First-principles data

| compound | system | method | remark | result |
|---|---|---|---|---|
| reaction of [Ti(H₃SiO₄)(OH)₅]²⁻ with H₄SiO₄ in water to give [TiO(H₃SiO₄)₂(OH)₂]²⁻ plus 2 H₂O | ligand, in any protonation state: silicate | ωB97M-V/SMD//B3LYP-D4 with 12 explicit outer waters plus a DLPNO-CCSD(T) correction found without them | not checked against measurements, and ωB97M-V/SMD's mean absolute error on binding constants is 2.5 log units | log K value for the reaction at 25 °C 4.6 |
| reaction [Hf(OH)₂(H₂O)₆]²⁺ + C₆H₅NO₂ ⇌ [Hf(C₆H₄NO₂)(OH)(H₂O)₅]²⁺ + 2 H₂O in aqueous solution | ligand, in any protonation state: picolinate | r2SCAN-D4/SMD//B3LYP-D4 with no outer waters | not checked against measurements, and ωB97M-V/SMD's mean absolute error on binding constants is 9.3 log units | log K value for the reaction at 25 °C 5.8 |
| reaction [Ge(OH)₄] + C₆H₅NO₂ ⇌ [Ge(C₆H₄NO₂)(OH)₃(H₂O)] in aqueous solution | ligand, in any protonation state: picolinate | ωB97M-V/SMD//B3LYP-D4 with 12 explicit outer waters plus a DLPNO-CCSD(T) correction found without them | not checked against measurements, and ωB97M-V/SMD's mean absolute error on binding constants is 2.5 log units | log K value for the reaction at 25 °C 1.0 |
| conversion of [Hf(OH)₆]²⁻ and C₆H₆O to [Hf(C₆H₅O)(OH)₅]²⁻ and H₂O in the aqueous phase | ligand, in any protonation state: phenolate | ωB97M-V/SMD//B3LYP-D4 with no outer waters | not checked against measurements, and ωB97M-V/SMD's mean absolute error on binding constants is 9.3 log units | log K value for the reaction at 25 °C 2.7; ΔG°_rxn(25 °C) -15.3 kJ mol⁻¹ |
| the aqueous equilibrium [Hf(OH)4(H2O)2] + C9H7NO ⇌ [Hf(C9H6NO)(OH)3(H2O)] + 2 H2O | ligand, in any protonation state: 8-hydroxyquinolinate | r2SCAN-D4/SMD//B3LYP-D4 with no outer waters | not checked against measurements, and ωB97M-V/SMD's mean absolute error on binding constants is 9.3 log units | log K value for the reaction at 25 °C 7.1 |
| the aqueous equilibrium [TeO(C2H4NO2)(OH)4]⁻ + C2H5NO2 ⇌ [TeO2(C2H4NO2)2(OH)]⁻ + 2 H2O | ligand, in any protonation state: glycinate | ωB97M-V/C-PCM//B3LYP-D4 with no outer waters | not checked against measurements, and ωB97M-V/SMD's mean absolute error on binding constants is 9.3 log units | log K value for the reaction at 25 °C -6.4 |
| formation of [TaO(C₆H₅O₃)(OH)₃]⁻ and 2 H₂O from [TaO(OH)₄(H₂O)]⁻ and C₆H₆O₃ in water | ligand, in any protonation state: maltolate | LC-ωPBE-D3(BJ)/SMD//B3LYP-D4 with no outer waters | not checked against measurements, and ωB97M-V/SMD's mean absolute error on binding constants is 9.3 log units | log K value for the reaction at 25 °C 8.3 |
| uptake of dissolved H₃PO₄ by the aqueous [VO₂(H₃PO₄)(H₂O)₃]⁺ cation to form [VO(H₂PO₄)(H₃PO₄)(OH)(H₂O)₂]⁺ with loss of one H₂O | ligand, in any protonation state: phosphate | LC-ωPBE-D3(BJ)/SMD//B3LYP-D4 with no outer waters | not checked against measurements, and ωB97M-V/SMD's mean absolute error on binding constants is 9.3 log units | log K value for the reaction at 25 °C 4.9 |
| ligand substitution in aqueous medium ([Pt(OH)₄(H₂O)₂] + C₂H₅NO₂ ⇄ [Pt(C₂H₄NO₂)(OH)₃(H₂O)] + 2 H₂O) | ligand, in any protonation state: glycinate | ωB97M-V/C-PCM//B3LYP-D4 with no outer waters | not checked against measurements, and ωB97M-V/SMD's mean absolute error on binding constants is 9.3 log units | log K value for the reaction at 25 °C 19.8 |
| the aqueous equilibrium [WO4]²⁻ + C2H6O2 ⇌ [WO3(C2H4O2)(H2O)]²⁻ | ligand, in any protonation state: ethylene glycol | ωB97M-V/SMD//B3LYP-D4 with 12 explicit outer waters plus a DLPNO-CCSD(T) correction found without them | not checked against measurements, and ωB97M-V/SMD's mean absolute error on binding constants is 2.5 log units | log K value for the reaction at 25 °C -1.7 |
| complexation of aqueous [MoO(OH)₃(H₂O)] by C₂H₅NO₂ to form [MoO(C₂H₄NO₂)(OH)₂(H₂O)] with loss of H₂O | ligand, in any protonation state: glycinate | PBE0-D3(BJ)/SMD//B3LYP-D4 with no outer waters | not checked against measurements, and ωB97M-V/SMD's mean absolute error on binding constants is 9.3 log units | log K value for the reaction at 25 °C 3.0 |
| formation of [Ge(C₂O₄)₂(OH)(H₂O)]⁻ and 2 H₂O from [Ge(C₂O₄)(OH)₃(H₂O)]⁻ and C₂H₂O₄ in water | ligand, in any protonation state: oxalate | ωB97M-V/SMD//B3LYP-D4 with 12 explicit outer waters | not checked against measurements, and ωB97M-V/SMD's mean absolute error on binding constants is 2.5 log units | log K value for the reaction at 25 °C 5.1; ΔG°_rxn(25 °C) -29.1 kJ mol⁻¹ |
| the aqueous equilibrium [Hf(OH)4(H2O)2] + C6H6O ⇌ [Hf(C6H5O)(OH)3(H2O)2] + H2O | ligand, in any protonation state: phenolate | ωB97M-V/SMD//B3LYP-D4 with 12 explicit outer waters | not checked against measurements, and ωB97M-V/SMD's mean absolute error on binding constants is 2.5 log units | log K value for the reaction at 25 °C 2.2; ΔG°_rxn(25 °C) -12.4 kJ mol⁻¹ |
| the aqueous equilibrium [Ge(C6H4O2)(OH)3]⁻ + C6H6O2 ⇌ [Ge(C6H4O2)2(OH)(H2O)]⁻ + H2O | ligand, in any protonation state: catecholate | PBE0-D3(BJ)/SMD//B3LYP-D4 with 12 explicit outer waters | not checked against measurements, and ωB97M-V/SMD's mean absolute error on binding constants is 2.5 log units | log K value for the reaction at 25 °C 7.2 |
| ligand substitution in aqueous medium ([Zr(OH)₄(H₂O)₂] + C₄H₆O₄ ⇄ [Zr(C₄H₄O₄)(OH)₂(H₂O)₂] + 2 H₂O) | ligand, in any protonation state: succinate | ωB97M-V/SMD//B3LYP-D4 with no outer waters | not checked against measurements, and ωB97M-V/SMD's mean absolute error on binding constants is 9.3 log units | log K value for the reaction at 25 °C 6.8; ΔG°_rxn(25 °C) -38.7 kJ mol⁻¹ |
| the aqueous equilibrium [Mo(OH)4(H2O)2] + C4H6O6 ⇌ [Mo(C4H3O6)(OH)(H2O)2] + 3 H2O | ligand, in any protonation state: L-tartrate | LC-ωPBE-D3(BJ)/SMD//B3LYP-D4 with no outer waters | not checked against measurements, and ωB97M-V/SMD's mean absolute error on binding constants is 9.3 log units | log K value for the reaction at 25 °C 13.0 |